Simulation summary

crystal	space group	method	theoretical band gap [eV]
Pt3SeS2	No. 131	HSE06	1.50
ordered Ge0.75Si0.25O2	No. 12	HSE06	4.44
MoAlGe2	No. 136	HSE06	0.00
AlRhO3	R3m	HSE06	3.86
Cs2Tl2PtSn2Te9	No. 69	r²SCAN+rVV10	0.34
Cs2SnCl4	No. 139	HSE06	1.97
Li2PbSiTe4	No. 121	HSE06	1.43
PtHgZn	I4mm	r²SCAN+rVV10	0.00